Calculated properties

DFT (PBEsol) gives the (100) surface of SrAl4 (I4/mmm) (13.2 Å film) a surface formation energy of 0.88 J m-2.